Calculated properties

| Crystal | Symmetry | Method | Result |
|---|---|---|---|
| YSc | #8 | r²SCAN | 4d-projected local density of states at the Fermi level per eV per yttrium atom 0.62; 3d-projected local density of states at the Fermi level per eV per scandium atom 0.78 |
| Nd₂Mn₃Cu₉P₇ | #174 | r²SCAN | Bader volume averaged over Nd sites 18.1 Å³; Bader volume averaged over Mn sites 11.2 Å³; Bader volume averaged over Cu sites 11.8 Å³; Bader volume averaged over P sites 18.3 Å³ |